Calculated properties

At the DFT-PBE level, HfZr3N4 (P-3m1) shows a N(E) within ~0.4 eV of EF of 0.260 states/eV per atom.